## Mo5Ga [P-3m1, No. 164]
r2SCAN meta-GGA results
energy of formation: 0.0 eV per atom

## CdBe2Se3 [Fdd2, No. 43]
r2SCAN+rVV10 results
density: 5.00 g/cm³
energy above competing phases: 46 meV/atom
cohesive energy: 3.69 eV/atom

## Ta2GaC MAX phase
r2SCAN meta-GGA results
bulk modulus: 211 GPa

## CoRh4Cd2SiB2 [P4/mbm, No. 127]
r2SCAN meta-GGA results
bulk modulus: 218 GPa